Computed values

r2SCAN predicts that a Ga atom (bonded to 4 O; 3.16 Å from the defect) at an O vacancy holding one H (charge -1; as H on metal; the missing O was bonded to 2 In and 1 Zn; nearest metals In at 1.9 Å, In at 2.0 Å, In at 2.6 Å, Ga at 3.2 Å and Ga at 3.3 Å) in a-InGaZnO₄ (cooling rate 270 K/ps) (remark: not checked against measurements; a learned potential made the glass; metals trap two of the electrons, and in HSE06 such forms are almost never as stable as charge +1; includes a lasting rearrangement of the glass; without the cell's charged background, about 0.2 eV higher per unit of positive charge; with the core hole its sign may differ) has an initial-state contribution to the Ga 1s binding energy shift from the average over Ga atoms in the defect-free film of 0.24 eV and a change in the atom's initial-state Ga 1s binding energy on introducing the defect of 0.24 eV.